Simulation summary

* BaGd12Cu3O23F in P1: HSE (remark: the magnetic order is undecided) magnetization M 0.00 μ_B/atom